intermetallic MgPt₄Sn₇ (1 0 2) surface (No. 121); PBEsol; specific surface energy: 0.87 J m-2
zinc titanium oxide Zn₂Ti₃O₈ (No. 14), (2 0 1) surface; r2SCAN; specific surface energy: 0.98 J m-2
Cs2AuF (Pnma), (102) surface; r2SCAN+rVV10; specific surface energy: 0.25 J m-2
LaThNiCuSi2 (P3m1), (10-12) surface, no spin; r2SCAN; specific surface energy: 1.28 J m-2
Cu₂HgSnSe₃S (1 0 0) surface (No. 8); r2SCAN; specific surface energy: 0.39 J m-2
lutetium hafnium tantalum nitride LuHfTaN₄ (No. 4), (1 0 1) surface; r2SCAN; specific surface energy: 1.58 J m-2
cubic hafnium pyrovanadate (1 0 0) surface (No. 205); r2SCAN; specific surface energy: 0.56 J m-2
Hg₂Zn₂Se₃S (0 3 2) surface (No. 7); r2SCAN+rVV10; specific surface energy: 0.39 J m-2